Calculations on N substituting for C (site 2 of 3) in TiTa2V3C3 in P3m1 (16.7% N) with MS2 yield a DOS near EF (about ±0.4 eV) of 0.498 states/eV per atom.